Calculated properties

rhombohedral Ti2O3(01-12) grown on rhombohedral ZnSnF6(01-12) by r2SCAN+rVV10 (remark: this method failed a lab check: work of separation) => W_sep 2.28 J m-2
ZrO2-terminated BaZrO3(001)/Cr(110) interface by r2SCAN+rVV10 (remark: this method failed a lab check: a work of adhesion's change between two substrates) => W_sep 1.64 J m-2, work of adhesion (lesser of the work of separation and twice the metal surface energy) 1.64 J m-2, contact angle (CA) 119 deg